Computed values

compound, space group, theory, DOS near E_F (about ±0.2 eV) [states/eV per atom], average Fermi velocity [10⁵ m/s]
tetragonal Sc2NiGa, P4/mmm, MS-B86bl, 0.576, 4.082